Simulation summary

HISS gives F on O's site in amorphous InGaZnO4 of low density (5.24 g/cm³) (at an O site originally bonded to Ga at 1.91 Å, Zn at 1.95 Å, In at 2.17 Å, Fermi level at the conduction band minimum, against ½F2 and ½O2) (remark: a learned potential made the glass; not checked against measurements; one site in one model) a formation energy in charge state +1 of -0.15 eV and a formation energy in charge state -1 of -0.52 eV. DD-PBE0 gives the F_O defect in a-Ga-Zn-O (Ga/Zn = 1/2) (EF = EC, relative to ½F₂ and ½O₂, O site with Zn neighbors at 1.96, 1.97, 1.99 and 2.00 Å in the pristine host) (remark: a learned potential made the glass; not checked against measurements; one site in one model) a formation energy in charge state +1 of 0.09 eV and a formation energy in charge state -1 of -0.12 eV. HISS gives interstitial H near the Al₂O₃/GaN(0001) interface (3.7 Å into the amorphous Al2O3 from interface 1, the Ga face, (0001), of GaN against Al2O3, bonded to 1 O at charge +1, bonded to 2 Al at charge -1, Fermi level at the VBM of GaN, against H2 molecules) (remark: one site in one model; not checked against measurements) a defect formation energy in charge state 0 of 2.49 eV and a defect formation energy in charge state -1 of 3.71 eV. DFT-r2SCAN gives interstitial O in amorphous In-Ga-Zn oxide (In:Ga:Zn = 1:3:6) (at a site where it rests at charge 0 as a peroxide ion, with O bonded to Ga at 1.88 Å, Zn at 2.04 Å, and O bonded to Ga at 1.99 Å, Zn at 2.00 Å, Fermi level at the conduction band minimum, against ½O2) (remark: a learned potential made the glass; not checked against measurements, and a related check on crystals missed; one site in one model) a formation energy in charge state 0 of 0.99 eV and a formation energy in charge state -2 of -0.85 eV. optB88-vdW//rev-vdW-DF2 predicts that cyclo[CCH2CH2CHCHCH2CH2CH] adsorbed on Ir(111) precovered with 5.0 O per nm² (lateral cell area: 1.61 nm²) (remark: the same calculation in rev-vdW-DF2 missed its lab check on clean surfaces) has an E_form using CH₄ gas and H₂ gas as references of 6.49 eV. r2SCAN+rVV10//rev-vdW-DF2 gives BHI/Mo(321) (remark: the same calculation in rev-vdW-DF2 missed its lab check) a reaction energy to form it from the gases BH₃, HI and H₂ of -3.39 eV. HISS predicts that the Cl_O defect in a-In-Ga-O (In/Ga = 2/1) (EF = EC, relative to ½Cl₂ and ½O₂, O site with In neighbors at 2.08, 2.14, 2.15 and 2.40 Å in the pristine host) (remark: a learned potential made the glass; not checked against measurements; one site in one model; includes a lasting rearrangement of the glass) has a formation energy in charge state -1 of 3.63 eV. r2SCAN+rVV10//rev-vdW-DF2 gives AlF₂/Pt(111) (remark: the same calculation in rev-vdW-DF2 missed its lab check) a reaction energy of formation from solid aluminum, gaseous HF and gaseous H₂ of -4.64 eV. DFT-r2SCAN predicts that the N_O defect in a-In-Zn-O (In/Zn = 2/1) (O site, host d(O–In) = 2.09, 2.22, 2.25 Å and d(O–Zn) = 2.47 Å, EF = E_CBM, μ = ½E(N₂) and ½E(O₂)) (remark: a learned potential made the glass; not checked against measurements, and a related check on crystals missed; a single hole may be bound too weakly; one site in one model) has a formation energy in charge state 0 of 4.70 eV. r2SCAN+rVV10//rev-vdW-DF2 gives Ta(CH₃O)₃(NH₂) on N-terminated ε-TaN(10-11) (remark: the same calculation in rev-vdW-DF2 missed its lab check) an energy of formation from Ta(s), CH₄(g), H₂O(g), NH₃(g) and H₂(g) of -3.79 eV. RPBE//rev-vdW-DF2 predicts that adsorbed SiHF on silicon-terminated MoSi₂(10-11) (hexagonal polymorph) (remark: the same calculation in rev-vdW-DF2 missed its lab check) has a reaction energy to form it from the gases HF, SiH₄ and H₂ of -1.39 eV. optB88-vdW//rev-vdW-DF2 predicts that CHCHCH adsorbed on Al/Ir-terminated IrAl(110) (remark: the same calculation in rev-vdW-DF2 missed its lab check) has an E_form using CH₄ gas and H₂ gas as references of 3.02 eV. r2SCAN+rVV10//rev-vdW-DF2 predicts that CH₃N(CH₃)CH₂CN(CH₂)CH₃ on Al/Co-terminated CoAl(110) (remark: the same calculation in rev-vdW-DF2 missed its lab check; the slab's lower magnetic state isn't used) has a reaction energy to form it from the gases CH₄, NH₃ and H₂ of 5.80 eV. RPBE//rev-vdW-DF2 gives Ti(CH3CH(CH3)O)3(CH3C(CH3)O) adsorbed on Si-terminated C54-TiSi2(111) (remark: the same calculation in rev-vdW-DF2 missed its lab check) a reaction energy to form it from solid titanium and gaseous CH₄, H₂O and H₂ of 8.20 eV. RPBE//rev-vdW-DF2 gives SiF₃/Ru(0001) (remark: the same calculation in rev-vdW-DF2 missed its lab check) a reaction energy to form it from the gases HF, SiH₄ and H₂ of -3.93 eV. DFT-HSE06 predicts that hydrogen interstitial defect in amorphous In-Ga-Zn oxide of metal composition In:Ga:Zn = 4:2:3 (mean across 5 OH sites, each with 2 In and 1 Zn next to its O, Fermi level at the bottom of the conduction band, with respect to ½H₂) (remark: a learned potential made the glass; not checked against measurements) has a formation energy in charge state +1 of -0.87 eV. optB88-vdW//rev-vdW-DF2 predicts that tmm adsorbed on Si-terminated tetragonal WSi2(112) (tmm: trimethylenemethane) (remark: the same calculation in rev-vdW-DF2 missed its lab check) has an E_form using CH₄ gas and H₂ gas as references of 2.54 eV. DFT-HSE06 gives a Si vacancy near the interface of SiO2 on Si(001) under 1.5% biaxial compression (site coordinated to 4 Si in the Si layer, 7.7 Å from interface 1, Fermi level at the top of the Si valence band, with respect to elemental Si) (remark: one site in one model; not checked against measurements) a defect formation energy in charge state +2 of 4.10 eV, a defect formation energy in charge state +1 of 3.79 eV, a defect formation energy in charge state 0 of 3.75 eV, a defect formation energy in charge state -1 of 4.34 eV and a defect formation energy in charge state -2 of 5.15 eV. DFT-HSE06 predicts that oxygen vacancy in amorphous Ga–Zn–O (Ga:Zn = 1:5) (mean over 11 sites with 4 Zn around the O site, Fermi level at the conduction band minimum, against ½O2) (remark: a learned potential made the glass; not checked against measurements) has a formation energy in charge state +2 of 4.12 eV. DFT-HSE06 predicts that Cl on O's site in amorphous In-Ga-Zn oxide (In:Ga:Zn = 5:1:6) (at an O site originally bonded to Ga at 1.82 Å, In at 2.13 Å, In at 2.19 Å, Fermi level at the conduction band minimum, against ½Cl2 and ½O2) (remark: a learned potential made the glass; not checked against measurements; one site in one model) has a formation energy in charge state +1 of 1.39 eV. DFT-r2SCAN predicts that interstitial O in amorphous In-Ga-Zn oxide (In:Ga:Zn = 1:1:4) (at a site where it rests at charge 0 as a peroxide ion, with O bonded to Zn at 2.02 Å, Zn at 2.06 Å, In at 2.62 Å, and O bonded to Zn at 2.03 Å, Zn at 2.05 Å, Zn at 2.10 Å, Fermi level at the conduction band minimum, against ½O2) (remark: a learned potential made the glass; not checked against measurements, and a related check on crystals missed; a single hole may be bound too weakly; one site in one model) has a formation energy in charge state -1 of -0.04 eV. HISS predicts that an O vacancy near the interface of amorphous HfO₂ on monolayer WS₂ (in a-HfO₂, 1.1 Å from interface 1, site bonded to 2 Hf, EF at the monolayer WS₂ VBM, referenced to molecular O₂) (remark: one site in one model; not checked against measurements) has a defect formation energy in charge state +1 of 3.40 eV. r2SCAN+rVV10//rev-vdW-DF2 gives surface-bound CH₂CCHC on PtSi (011) in the b < a < c axis setting, Si-terminated (remark: the same calculation in rev-vdW-DF2 missed its lab check) an E_form using CH₄ gas and H₂ gas as references of 6.08 eV. RPBE//rev-vdW-DF2 gives Cu(vtms) adsorbed on Al-terminated θ-CuAl2(001) (vtms: vinyltrimethylsilane, SiC5H12) (remark: the same calculation in rev-vdW-DF2 missed its lab check) a reaction energy to form it from solid copper and gaseous CH₄, SiH₄ and H₂ of 3.49 eV. HSE06 (relaxed in HSE06) gives one added water molecule (whole or as two hydroxyls) in amorphous In-Zn oxide (In:Zn = 1:2) (at a site beside a void where it rests at charge 0 as two hydroxyls, with O bonded to Zn at 1.99 Å, In at 2.18 Å, In at 2.36 Å, and O bonded to In at 2.20 Å, In at 2.21 Å, Zn at 2.46 Å, Fermi level at the conduction band minimum, against water vapour) (remark: a learned potential made the glass; not checked against measurements, and a related check on crystals missed; without dispersion; one site in one model) a formation energy in charge state 0 of -1.18 eV. optB88-vdW//rev-vdW-DF2 gives BHN(C(CH₃)(NCH₃))(CH₃) on a (0001)-oriented Co surface (remark: the same calculation in rev-vdW-DF2 missed its lab check) a formation energy referenced to gas-phase BH₃, NH₃, CH₄ and H₂ of 1.38 eV. DFT-HSE06 predicts that N on O's site in amorphous In-Ga-Zn oxide (In:Ga:Zn = 1:4:1) (at an O site originally bonded to Ga at 1.85 Å, Ga at 1.90 Å, Ga at 2.13 Å, Zn at 2.20 Å, Fermi level at the conduction band minimum, against ½N2 and ½O2) (remark: a learned potential made the glass; not checked against measurements, and a related check on crystals missed; one site in one model) has a formation energy in charge state -1 of 3.60 eV. optB88-vdW//rev-vdW-DF2 predicts that Mo(NH₃)Cl₄ on Mo/N-terminated β-Mo₂N(001) (remark: the same calculation in rev-vdW-DF2 missed its lab check) has a reaction energy to form it from solid molybdenum and gaseous HCl, NH₃ and H₂ of -7.81 eV. RPBE//rev-vdW-DF2 gives CH₃C(CH₃)N/Ni(111) (remark: the same calculation in rev-vdW-DF2 missed its lab check) a reaction energy to form it from the gases CH₄, NH₃ and H₂ of 3.22 eV. DFT-r2SCAN gives Cl interstitial in amorphous In-Zn-O (In:Zn = 1:5) (at a site where it rests at charge -1 as a chloride ion, with Cl bonded to Zn at 2.55 Å, In at 2.55 Å, Zn at 2.77 Å, Zn at 2.81 Å, Fermi level at the conduction band minimum, against ½Cl2) (remark: a learned potential made the glass; not checked against measurements; one site in one model; includes a lasting rearrangement of the glass) a formation energy in charge state -1 of -0.97 eV. HISS predicts that a-Al₂O₃/a-In₃GaZn₂O₈ interface with a nearby oxygen vacancy (3.2 Å from interface 1 in a-Al₂O₃, coordinated by 3 Al, EF at the a-In₃GaZn₂O₈ VBM, chemical potential referenced to O₂ molecules) (remark: one site in one model; not checked against measurements) has a defect formation energy in charge state +1 of 2.63 eV and a defect formation energy in charge state 0 of 5.95 eV. optB88-vdW//rev-vdW-DF2 gives Ru(acac)2 adsorbed on Ru/Si-terminated CsCl-type RuSi(110) (acac: acetylacetonate) (remark: the same calculation in rev-vdW-DF2 missed its lab check) a reaction energy to form it from solid ruthenium and gaseous CH₄, H₂O and H₂ of 9.38 eV.